Simulation summary

Ge at an Mo site in a-Mo₂C, mean over sites by RPBE on r2SCAN geometries (remark: not checked against measurements; a learned potential made the glass; sites were chosen for an easy hop of the host's atom) → solute–vacancy binding energy for an adjacent Mo vacancy (positive = attraction) 0.08 eV
V at an Mo site in a-Mo₂C, mean over sites by DFT (r2SCAN) (remark: not checked against measurements; a learned potential made the glass; sites were chosen for an easy hop of the host's atom) → solute–vacancy binding energy for an adjacent Mo vacancy (positive = attraction) -0.13 eV, jump barrier into an adjacent molybdenum vacancy 0.69 eV, Q − Q_self for the vacancy hop, with Mo as the self-diffusing atom (barrier difference less binding) -0.05 eV